Computed values

1. the reaction Al(dmap)Cl* → Al(dmap)* + Cl* on Al-terminated NiAl(100), dmap: 1-dimethylamino-2-propoxide: harmonic transition-state theory on optB88-vdW//rev-vdW-DF2 (remark: the same calculation in rev-vdW-DF2 missed its lab check on barriers) log10 of the forward rate constant in s⁻¹ (200 °C) 11.7, log10 of the forward rate constant in s⁻¹ (300 °C) 11.8, log10 of the forward rate constant in s⁻¹ (400 °C) 12.0, log10 of the backward rate constant in s⁻¹ (300 °C, per site at unit coverages) 10.3